First-principles data

| formula | space group | system | functional | result | measured |
|---|---|---|---|---|---|
| CS2 | P42/mnm | - | LDA | calculated smallest direct gap 2.534 eV | - |
| ZrMo2O8 | C2/m | +1.6% uniaxial strain along [001] | RS-DDH | calculated smallest direct gap 4.995 eV | - |
| BiNbO6Sn2 | R3 | ε_[11-20] = +4.5%, uniaxial | GW (G0W0 from r2SCAN) | calculated smallest direct gap 3.742 eV | - |
| CdPb3Se2Te2 | R-3m | +0.75% equibiaxial strain in (11-20) | rSCAN | calculated smallest direct gap 1.066 eV | - |
| Pb5S7Sn2 | Immm | lattice fixed to that of Pb5Sn2Se7 | r²SCAN | calculated smallest direct gap 0.564 eV | - |
| AlCuS2 | P42/m | - | r²SCAN | calculated smallest direct gap 3.444 eV | AlCuS2 (chalcopyrite, I-42d): band gap 3.5 eV (298 K) |
| CSe2 | Cmce | - | M06-HF | calculated smallest direct gap 7.944 eV; median energy of the optical transitions 9.617 eV | - |
| rutile O2Sn | - | +1.5% equibiaxial strain in (100) | B3LYP | calculated smallest direct gap 2.998 eV | unstrained O2Sn (tetragonal, P42/mnm): band gap 3.6 eV |
| AsLiO2 | P21/m | - | HSE06+D3 | calculated smallest direct gap 4.146 eV | - |
| C2H6Mg | P21/c | - | r2SCAN+D3(BJ)-ATM+SOC | calculated smallest direct gap 3.014 eV | - |
| I2La2Pb | R-3m | -1% equibiaxial strain in (001) | GW (G0W0 from r2SCAN) | calculated smallest direct gap 0.790 eV; median energy of the optical transitions 2.133 eV | - |
| C16H10ZnN4O2 | P-1 | - | DD-RSH-CAM | calculated smallest direct gap 4.730 eV | - |